Crystal	Space group	Case	Theory	Mean outward relaxation of the nearest neighbours around the defect [Å]
ordered ZrS1.5Te0.5	P3m1, No. 156	V_Zr^0 center (3-fold site), 24-atom cell	PBE+D3(BJ)	-0.131